formula  space group  case  method  lattice constant a [Å]  unit-cell edge length b [Å]  unit-cell edge length c [Å]  mean distance between the dopant and its 6 nearest neighbours [Å]  relative change in mean atomic volume [%]
SrNaBO₃  P2₁/c  Pb atom occupying a Na lattice site, 1 of 8 replaced  DFT-r2SCAN  5.349  9.226  6.200  2.635  3.681